r²SCAN run on Cr2YbSi2 [I4/mmm] finished: interband imaginary permittivity ε″ at 0.5 eV = 41, interband imaginary permittivity ε″ at 0.75 eV = 26, interband imaginary permittivity ε″ at 1 eV = 18, interband imaginary permittivity ε″ at 1.25 eV = 13, interband imaginary permittivity ε″ at 1.5 eV = 14, interband imaginary permittivity ε″ at 2 eV = 19
r2SCAN+rVV10 run on KFrSb3 [Fmmm] finished: interband imaginary permittivity ε″ at 3 eV = 5.8, interband imaginary permittivity ε″ at 5 eV = 7.0
r²SCAN run on Al3Ga2ZnTa2 [P-4m2] finished: interband imaginary permittivity ε″ at 0.5 eV = 17, interband imaginary permittivity ε″ at 0.75 eV = 16, interband imaginary permittivity ε″ at 1 eV = 13, interband imaginary permittivity ε″ at 1.25 eV = 14, interband imaginary permittivity ε″ at 1.5 eV = 17, interband imaginary permittivity ε″ at 2 eV = 18
r²SCAN run on Ir3Cr2V [Cmmm] finished: interband imaginary permittivity ε″ at 0.5 eV = 50, interband imaginary permittivity ε″ at 0.75 eV = 51, interband imaginary permittivity ε″ at 1 eV = 46, interband imaginary permittivity ε″ at 1.25 eV = 41, interband imaginary permittivity ε″ at 1.5 eV = 41, interband imaginary permittivity ε″ at 2 eV = 43
r²SCAN run on Tc2As3 [P-1] finished: interband imaginary permittivity ε″ at 0.5 eV = 25, interband imaginary permittivity ε″ at 0.75 eV = 22, interband imaginary permittivity ε″ at 1 eV = 21, interband imaginary permittivity ε″ at 1.25 eV = 21, interband imaginary permittivity ε″ at 1.5 eV = 20, interband imaginary permittivity ε″ at 2 eV = 16
r²SCAN run on IrRhNi [Imm2] finished: interband imaginary permittivity ε″ at 0.5 eV = 220, interband imaginary permittivity ε″ at 0.75 eV = 134, interband imaginary permittivity ε″ at 1 eV = 94, interband imaginary permittivity ε″ at 1.25 eV = 72, interband imaginary permittivity ε″ at 1.5 eV = 57, interband imaginary permittivity ε″ at 2 eV = 33
r²SCAN run on Ga2Rh4La3 [C2/m] finished: interband imaginary permittivity ε″ at 3 eV = 15, interband imaginary permittivity ε″ at 5 eV = 6.6
r²SCAN run on Zr3NiPtAuZn3 [P-6] finished: interband imaginary permittivity ε″ at 3 eV = 14, interband imaginary permittivity ε″ at 5 eV = 9.3
r²SCAN run on AlNi2Ca [P63/mmc] finished: interband imaginary permittivity ε″ at 3 eV = 8.5, interband imaginary permittivity ε″ at 5 eV = 2.9
r²SCAN run on FeHC5O4 [C2/m] finished: interband imaginary permittivity ε″ at 0.5 eV = 9.8, interband imaginary permittivity ε″ at 0.75 eV = 1.1, interband imaginary permittivity ε″ at 1 eV = 2.5, interband imaginary permittivity ε″ at 1.25 eV = 1.7, interband imaginary permittivity ε″ at 1.5 eV = 0.89, interband imaginary permittivity ε″ at 2 eV = 0.52
r²SCAN run on SnCu2Na2S4 [C2/m] finished: interband imaginary permittivity ε″ at 0.5 eV = 0.58, interband imaginary permittivity ε″ at 0.75 eV = 1.7, interband imaginary permittivity ε″ at 1 eV = 1.7, interband imaginary permittivity ε″ at 1.25 eV = 4.4, interband imaginary permittivity ε″ at 1.5 eV = 7.4, interband imaginary permittivity ε″ at 2 eV = 4.7
r²SCAN run on Zn2Au3Mg3 [Immm] finished: interband imaginary permittivity ε″ at 0.5 eV = 100, interband imaginary permittivity ε″ at 0.75 eV = 50, interband imaginary permittivity ε″ at 1 eV = 36, interband imaginary permittivity ε″ at 1.25 eV = 29, interband imaginary permittivity ε″ at 1.5 eV = 21, interband imaginary permittivity ε″ at 2 eV = 13